First-principles data

Crystal & Case & Functional & Remark & Initial-state O 1s core-level binding energy shift relative to the O average in the defect-free film [eV] & Change in the atom's initial-state O 1s binding energy on introducing the defect [eV] \\
\hline
amorphous InGaZnO4 of low density (4.75 g/cm³) & O atom (bonded to 1 In, 1 Ga and 1 Zn; 2.87 Å from the defect) at an O vacancy holding two H (charge 0; as two H on metals; the missing O was bonded to 2 In and 1 Ga; nearest metals Ga at 1.9 Å, In at 2.3 Å, In at 2.3 Å, In at 3.5 Å and Zn at 4.0 Å) & r²SCAN & not checked against measurements; a learned potential made the glass; with the core hole its sign may differ & -0.62 & -0.06 \\